{"formula": "copper tungsten sulfide", "sg": "#111", "case": "600 K", "xc": "r2SCAN+rVV10", "median mean free path of heat-carrying phonons [nm]": 25, "v_median of heat-carrying phonons [km/s]": 2.3, "median relaxation time τ of the heat carriers [ps]": 9.7}
{"formula": "germanium monosulfide", "sg": "#186", "case": "300 K", "xc": "r2SCAN+rVV10", "median mean free path of heat-carrying phonons [nm]": 12, "v_median of heat-carrying phonons [km/s]": 2.3, "median relaxation time τ of the heat carriers [ps]": 4.6}